| Compound | Case | Theory | Remark | q$_{Hirshfeld}$(Sn) [e] | Hirshfeld atomic charge of each Cl [e] | Hirshfeld charge on the NEtMe ligand [e] | Hirshfeld spin on Sn | Hirshfeld ρ$_s$ per Cl atom | Hirshfeld fragment spin of the N-ethyl-N-methylamido moiety |
|---|---|---|---|---|---|---|---|---|---|
| gaseous SnCl3(NEtMe)⁺ | doublet, cation of: trichloro(ethylmethylamido)tin | ωB97X-D3(BJ) | the ion is at best metastable | 0.65 | -0.07 | 0.55 | 0.03 | 0.01 | 0.97 |